According to ωB97X-D3(BJ), gaseous AlHMeCl⁻ (doublet, anion of: chlorohydrido(methyl)aluminium) has a zero-point energy of 1.155 eV, a lowest harmonic wavenumber of 125 cm-1 and a highest harmonic wavenumber of 3101 cm-1.